Calculated properties

According to DFT-PBEsol, Sr2TiHfO6 [Fm-3m] has a ρ_calc of 6.484 g cm⁻³, an average nearest-neighbor distance ⟨d_NN⟩ of 2.133 angstrom, an a of 7.988 angstrom and an avg. NN distance at the Hf site (6 neighbors) of 2.046 angstrom.